Simulation summary

amorphous InGaZnO4 with a low mass density of 5.24 g cm⁻³, O atom (bonded to 2 In and 1 Ga; 3.58 Å from the defect) at interstitial H (charge +1; as a hydroxyl; nearest metals In at 2.6 Å, In at 2.6 Å, In at 2.9 Å, Ga at 3.1 Å and In at 3.1 Å); LAK on r2SCAN geometries (remark: such values missed their lab check; a learned potential made the glass); C_Q(¹⁷O) 2.57 MHz